Simulation summary

r2SCAN meta-GGA run on amorphous 1:4:1 indium-gallium-zinc oxide, Ga atom (neighbours O at 1.90, 1.95, 1.95 and 2.04 Å; H at 1.70 Å; nearest metal Zn at 2.84 Å; 1.7 Å from the defect) at an O vacancy holding one H (charge +1; as H on metal; the missing O was bonded to 1 In, 1 Ga and 1 Zn; nearest metals Ga at 2.1 Å, Zn at 2.1 Å, In at 2.7 Å, Ga at 2.7 Å and Zn at 3.1 Å) (remark: such values missed their lab check; a learned potential made the glass) finished: ⁷¹Ga quadrupolar coupling constant C_Q = 12.8 MHz, η_Q = 0.86